Computed values

compound  case  theory  remark  isotropic hyperfine coupling constant of ⁶⁷Zn [MHz]  Zn-67 anisotropic HFCC A_dip (A∥ = A_iso + 2A_dip) [MHz]
wurtzite ZnO  Au_Zn, charge +2, spin 1/2, about Cs symmetry, nucleus: Zn with 4 O at 1.94 to 2.01 Å, 2.01 Å from the atom with the most spin, mean of 2 alike  hybrid DFT (HSE06)  the isotropic part lacks core polarization  -16.1  -1.82